Computed values

Formula	Case	Theory	Remark	Solute binding energy relative to a substitutional site in bulk Cu, negative if bound [eV]
indium at the Σ3 (112)[11̄0] symmetric tilt grain boundary in fcc copper	Cu-site substitution in the boundary plane, coverage one solute per 0.63 nm²	DFT (r2SCAN)	this method missed its lab check	-0.21
Ti at the coincidence-site interface joining Cu(001) to TiN(001)	solute replacing Cu, d = 1.3 Å from the interface plane, solute density 1/0.83 nm⁻², coincidence cell 13:9, twist 33.7°, ε(TiN) = 1.5%, 1.5%	DFT (r2SCAN)	not checked against measurements; an idealized interface, with no sites tried inside the TiN	-0.95